{"formula": "amorphous WO3", "case": "reaction W-O + NH3 → W-NH2 + H-O of one molecule with one W-O bond, at one 1.69 Å bond picked as typical, with the attacked W bonded to 6 O, and the leaving O to 1 W, at the transition state", "xc": "r²SCAN+rVV10", "remark": "a learned potential made the glass; its cells are open ones, with large voids; the attacked bond doesn't fully break", "Bader charge on the attacked W atom [e]": 2.97, "atoms-in-molecules (AIM) net charge of the leaving oxygen [e]": -1.02, "AIM charge on the nitrogen atom from the reactant molecule [e]": -1.25, "Bader charge on the transferred H atom [e]": 0.62}